DFT results

| crystal | space group | case | method | workfunction [eV] |
|---|---|---|---|---|
| MgIr₂O₆(001) surface | P4₂/mnm, tetragonal | IrO₂ termination above IrO₂ | r²SCAN | 4.98 |
| Y₇In₃N₂(001) surface | Cmmm, orthorhombic | Y₂In₃ termination above Y₅N₂ | r²SCAN | 3.20 |